[DFT (PBE)] TiPtPd2Si4 in No. 6, -3% uniaxial deformation along [010], cell otherwise fixed: density of states N(E) averaged over approximately E_F ± 0.2 eV = 0.549 states/eV per atom